Calculations on the band of the Si-O stretch of OH bonded to Si (mixed with the bend of OH bonded to Si; motion of the slab's own bonds; the higher in wavenumber of 2 such; 2 modes per cell) at the reacting site after the step O-Ru(C5H5)* + H2O + H2O → O-Ru(OH)* + CpH + H2O (earlier: RuCp2 binds at O-H and loses Cp as CpH) on Q³ α-cristobalite SiO<sub>2</sub>(101) surface (4.9 SiOH nm⁻²) (lateral cell size 1.6 nm²) with rev-vdW-DF2 (remark: the product may have lower forms) yield a mean length of the bonds involved in the stretch of 1.635 Å. With PBEsol, we obtain for the band of the Si-H stretch of SiH bonded to three Si (2 modes per cell) beside the reacting site before the step AsH3(g) → AsH2* + H* (at two bonded surface atoms (bare Si and bare Si)) on otherwise H-passivated (110) surface of Si (lateral cell size 1.3 nm²) a mean length of the bonds involved in the stretch of 1.509 Å. With PBEsol, we obtain for the band of the antisymmetric W-F stretch of F bonded to Ru and W (the higher in wavenumber of 2 such; one mode per cell) at the reacting site before the step WF5* → WF4* + F* (earlier: WF6 dissociates at its bond to F) on Ru(0001) with no preadsorbed species (lateral cell size 1.0 nm²) a mean length of the bonds involved in the stretch of 1.983 Å. With rev-vdW-DF2, we obtain for the band of the O-H stretch of hydrogen-bonded OH bonded to Ga (one mode per cell) at the reacting site before the step O-ZrCl3* + H2O → O-ZrCl2(OH)* + HCl (earlier: ZrCl4 binds at O-H and loses Cl as HCl) on OH-terminated amorphous InGaZnO<sub>4</sub> (6.9 OH nm⁻²) (lateral cell size 1.2 nm²) (remark: one small patch, and a learned potential made the glass; other bonds also changed, which the equation doesn't show) a mean length of the bonds involved in the stretch of 0.982 Å. With rev-vdW-DF2, we obtain for the band of the Hf-O stretch of O bonded to Hf and Si (mixed with the skeletal bend at Si bonded to two C, N and O; one mode per cell) at the reacting site after the step O-H* + SiMe2(NMe2)2 → O-SiMe2(NMe2)* + HNMe2 on hydroxylated (-111)-oriented monoclinic HfO<sub>2</sub> surface with 2.3 × 10¹⁴ terminal and 2.3 × 10¹⁴ bridging OH per cm² (lateral cell size 1.3 nm²) (remark: the product may have lower forms) a mean length of the bonds involved in the stretch of 2.053 Å. With PBEsol, we obtain for the band of the symmetric Al-O stretch of OH bonded to two Al and Hf (mixed with the symmetric Hf-O stretch of OH bonded to Hf; one mode per cell) at the reacting site before the step O-H* + O-Hf(OH)3* → (O)2Hf(OH)2* + H2O (earlier: HfCl4 binds at O-H and loses Cl as HCl, then H2O replaces the grafted group's Cl with OH, releasing HCl (three times)) on (0001)-oriented α-Al<sub>2</sub>O<sub>3</sub> with a hydroxylated surface (15.3 bridging OH sites/nm²) (lateral cell size 1.4 nm²) a mean length of the bonds involved in the stretch of 1.890 Å.